Calculated properties

Task: estimate the DFT-r2SCAN result for Ba4Lu6O13 (Iba2).
Answer: E_hull 64 meV atom⁻¹, cohesive energy (E_coh) 6.54 eV per atom and ρ_calc 7.88 g/cm3